| formula | symmetry | theory | theoretical G0W0 band gap without excitonic effects [eV] |
|---|---|---|---|
| Ba2InSbO6 | Fm-3m | G₀W₀@r²SCAN, before the exciton | 3.09 |
| Ba2 S4 Ti1 | Pnma | G₀W₀@r²SCAN, before the exciton | 3.59 |